DFT results

r2SCAN+SOC gives a neutral Ge interstitial in Ca2PdCu4Ge3 (P-4m2) (30-atom cell) a N(E) within ~0.4 eV of E_F of 0.361 states/eV per atom. SCAN+rVV10 gives V_Ti[0] (next to 2 Ag, 7 Al, 3 Cu and 4 Ti) in AgAl₄Cu₃Ti₄ (Amm2, #38) (36-atom cell) a N(E) within ~0.4 eV of E_F of 0.545 states/eV per atom, a degree of spin polarisation around E_F of 5.23 %, a total spin magnetic moment of the cell of 14.29 μ_B and a largest on-site spin moment of 1.085 μ_B. r2SCAN-L gives Pb_Al (next to 6 Al, 4 Cu and 4 Rh) in Al₃Cu₂Rh (P4/mmm, #123) (1 in 12) a N(E) within ~0.4 eV of E_F of 0.353 states/eV per atom. BEEF-vdW predicts that Fe substituting for Co in VCoPtPd (I-4m2) (1 in 8) (remark: doubtful) has a N(E) within ~0.4 eV of E_F of 1.018 states/eV per atom, a degree of spin polarisation around E_F of -50.90 %, a total spin magnetic moment of the cell of 4.544 μ_B and a largest on-site spin moment of 2.650 μ_B. HSE06 hybrid DFT gives La14InSn (P4/mmm) a N(E) within ~0.4 eV of E_F of 1.049 states/eV per atom. HSE06 hybrid DFT gives Ga_Zr[0] in GaSb₃Zr₂ (P-4m2, #115) (24-atom cell) a N(E) within ~0.4 eV of E_F of 0.395 states/eV per atom. r2SCAN meta-GGA predicts that CaScSe₂ (P4/mmm, #123) has a N(E) within ~0.4 eV of E_F of 0.450 states/eV per atom. DFT (PBEsol) predicts that Al₂C₂CrNb₃ (P3m1, #156) has a N(E) within ~0.4 eV of E_F of 0.479 states/eV per atom.